## ErAsSe [Pnma, orthorhombic]
DFT (r2SCAN) results
remark: 4f levels left out
theoretical band-gap energy: 0.00 eV

## YAlC(011) [Cmcm, orthorhombic]
vdW-DF3-opt2 results
WF: 3.38 eV

## Sc₁₇B₃₆Sb [R3̄m, rhombohedral]
DFT (r2SCAN) results
volume per atom: 10.1 Å³ per atom

## cubic pyrochlore yttrium pyrogermanate
hybrid DFT (HSE06) results
theoretical band-gap energy: 5.29 eV

## Ag₂SiSe₃ [Cmc2₁, orthorhombic], substitutional Mn on the Si site
r2SCAN+rVV10, against HSE06's band edges results
acceptor level position above Ev: 0.52 eV
trap depth of the deepest defect level, relative to the nearest band edge: 0.52 eV

## PrPd₃S₄(211) [Pm3̄n, cubic]
RPBE results
H adsorption energy (RPBE): 0.13 eV

## alpha-Zn2V2O7 [C2/c]
DD-RSH-CAM with spin-orbit coupling results
theoretical band-gap energy: 5.81 eV

## Sm3GaC [Pm-3m], (110) surface
DFT (r2SCAN) results
surface energy per unit area: 1.00 J m-2

## Mg₃Rh₄As [I4/mmm, tetragonal], H interstitial
DFT (r2SCAN) results
H binding energy (one added atom): 0.09 eV
volume occupied by a single inserted H atom: 3.9 Å³
difference in total cell magnetic moment (with minus without one interstitial H atom): 0.00 μB

## Ag2ZnSiS4 [Pc]
DD-r2SCANH with spin-orbit coupling results
theoretical band-gap energy: 3.44 eV
experiment: optical gap 3.28 eV

## BaZn₅ [Cmcm, orthorhombic]
r2SCAN+rVV10 results
magnetic moment: 0.00 μB per atom

## CdSn₃Nb₂O₉ [Cm, monoclinic]
DFT (r2SCAN) results
ε_elec from r2SCAN: 5.22

## SrZnSe₂ [I4̄2d, tetragonal]
hybrid DFT (HSE06) results
theoretical band-gap energy: 2.20 eV

## Y₅HfN₄ [C2/m, monoclinic]
DFT (r2SCAN) results
bulk modulus B0: 116 GPa

## W₅Al [Cmmm, orthorhombic]
DFT (r2SCAN) results
volume per atom: 15.7 Å³ per atom

## YCu₂Te₃(201̄) [C2/m, monoclinic]
DFT (r2SCAN) results
Ead (intact H₂O, r2SCAN): -0.88 eV

## Y₃C₅ [P4/mmm, tetragonal]
DFT (r2SCAN) results
formation energy per atom: -0.36 eV atom⁻¹

## Sr₂Ca₂NF₅ [Immm, orthorhombic]
hybrid DFT (HSE06) results
theoretical minimum direct band gap: 3.29 eV
density ρ: 3.64 g/cm^3
ΔE vs. competing phases: 61 meV atom⁻¹

## Ag₃SeF₂(111̄) [P2₁/c, monoclinic]
r2SCAN+rVV10 results
IP: 5.99 eV

## HoThCo₄ [Pmmm, orthorhombic]
DFT (r2SCAN) results
formation energy per atom: -0.12 eV atom⁻¹

## double perovskite strontium aluminum niobate
HSE06 with spin-orbit coupling where it matters, over all directions results
effective mass of electrons: 1.15 mₑ

## K₂Y₄Cu₄Se₉ [C2/m, monoclinic]
r2SCAN+rVV10 results
volume per atom: 23.5 Å³ per atom

## Bi₃AlTa₁₂O₃₆(010) [Cm, monoclinic]
DFT (r2SCAN) results
remark: may be polar
surface energy per unit area: 1.35 J m-2

## Sr3CaSn4O12 [Pm]
hybrid DFT (HSE06) results
theoretical band-gap energy: 3.74 eV